With Boltzmann equation in the hybrid HSE06, with Se's mass set to 200.6, we obtain for GaY2Se [Cmcm] (temperature: 300, grain: 20, mass of: Se, mass: 200.6) an average phonon linewidth-to-frequency ratio at room temperature from the HSE06 Boltzmann transport equation with the mass of one element altered of 0.64 %, a wave-like tunneling fraction of κL at room temperature from the HSE06 Boltzmann transport equation with one element's atomic mass altered of 1.88 %, a 4ph share of the total scattering rate of heat-carrying phonons at room temperature (HSE06 phonon BTE, mass substitution on one element) of 13.0 % and a median mean free path for heat conduction at room temperature from the phonon Boltzmann equation with HSE06 and a modified mass for one element of 27.8 nm.
With Boltzmann equation in the hybrid HSE06, with In's mass set to 300, we obtain for ZrTiInN [P-3m1] (temperature: 300, mass of: In, mass: 300.0) an average phonon linewidth-to-frequency ratio at room temperature from the HSE06 Boltzmann transport equation with the mass of one element altered of 0.73 %, a wave-like tunneling fraction of κL at room temperature from the HSE06 Boltzmann transport equation with one element's atomic mass altered of 0.55 %, a 4ph share of the total scattering rate of heat-carrying phonons at room temperature (HSE06 phonon BTE, mass substitution on one element) of 9.9 % and a median mean free path for heat conduction at room temperature from the phonon Boltzmann equation with HSE06 and a modified mass for one element of 41.7 nm.
Calculations on Ho5CuS4 [C2/m] (temperature: 300, mass of: S, mass: 126.0) with Boltzmann equation in the hybrid HSE06, with S's mass set to 126 yield an average phonon linewidth-to-frequency ratio at room temperature from the HSE06 Boltzmann transport equation with the mass of one element altered of 0.70 %, a wave-like tunneling fraction of κL at room temperature from the HSE06 Boltzmann transport equation with one element's atomic mass altered of 2.29 %, a 4ph share of the total scattering rate of heat-carrying phonons at room temperature (HSE06 phonon BTE, mass substitution on one element) of 7.2 % and a median mean free path for heat conduction at room temperature from the phonon Boltzmann equation with HSE06 and a modified mass for one element of 43.5 nm.
Calculations on CuY4Te3 [Cmmm] (temperature: 300, mass of: Cu, mass: 300.0) with Boltzmann equation in the hybrid HSE06, with Cu's mass set to 300 yield an average phonon linewidth-to-frequency ratio at room temperature from the HSE06 Boltzmann transport equation with the mass of one element altered of 1.29 %, a wave-like tunneling fraction of κL at room temperature from the HSE06 Boltzmann transport equation with one element's atomic mass altered of 5.04 %, a 4ph share of the total scattering rate of heat-carrying phonons at room temperature (HSE06 phonon BTE, mass substitution on one element) of 12.7 % and a median mean free path for heat conduction at room temperature from the phonon Boltzmann equation with HSE06 and a modified mass for one element of 17.5 nm.
Calculations on NiY2BaO5 [Immm] (temperature: 300, mass of: Ba, mass: 226.0) with Boltzmann equation in the hybrid HSE06, with Ba's mass set to 226 yield an average phonon linewidth-to-frequency ratio at room temperature from the HSE06 Boltzmann transport equation with the mass of one element altered of 5.45 %, a wave-like tunneling fraction of κL at room temperature from the HSE06 Boltzmann transport equation with one element's atomic mass altered of 19.43 %, a 4ph share of the total scattering rate of heat-carrying phonons at room temperature (HSE06 phonon BTE, mass substitution on one element) of 16.4 % and a median mean free path for heat conduction at room temperature from the phonon Boltzmann equation with HSE06 and a modified mass for one element of 5.8 nm.
With Boltzmann equation in the hybrid HSE06, with O's mass set to 64, we obtain for calcite-type VBO3 (temperature: 300, grain: 50, mass of: O, mass: 64.0) an average phonon linewidth-to-frequency ratio at room temperature from the HSE06 Boltzmann transport equation with the mass of one element altered of 0.64 %, a wave-like tunneling fraction of κL at room temperature from the HSE06 Boltzmann transport equation with one element's atomic mass altered of 1.56 %, a 4ph share of the total scattering rate of heat-carrying phonons at room temperature (HSE06 phonon BTE, mass substitution on one element) of 4.8 % and a median mean free path for heat conduction at room temperature from the phonon Boltzmann equation with HSE06 and a modified mass for one element of 40.7 nm.
Calculations on FeCaOSe [Pnma] (temperature: 300, mass of: Se, mass: 16.0) with Boltzmann equation in the hybrid HSE06, with Se's mass set to 16 yield an average phonon linewidth-to-frequency ratio at room temperature from the HSE06 Boltzmann transport equation with the mass of one element altered of 1.96 %, a wave-like tunneling fraction of κL at room temperature from the HSE06 Boltzmann transport equation with one element's atomic mass altered of 3.34 %, a 4ph share of the total scattering rate of heat-carrying phonons at room temperature (HSE06 phonon BTE, mass substitution on one element) of 6.5 % and a median mean free path for heat conduction at room temperature from the phonon Boltzmann equation with HSE06 and a modified mass for one element of 58.4 nm.
With Boltzmann equation in the hybrid HSE06, with F's mass set to 76, we obtain for PdNiF6 [R-3] (temperature: 300, grain: 20, mass of: F, mass: 76.0) an average phonon linewidth-to-frequency ratio at room temperature from the HSE06 Boltzmann transport equation with the mass of one element altered of 1.98 %, a wave-like tunneling fraction of κL at room temperature from the HSE06 Boltzmann transport equation with one element's atomic mass altered of 3.87 %, a 4ph share of the total scattering rate of heat-carrying phonons at room temperature (HSE06 phonon BTE, mass substitution on one element) of 10.1 % and a median mean free path for heat conduction at room temperature from the phonon Boltzmann equation with HSE06 and a modified mass for one element of 47.0 nm.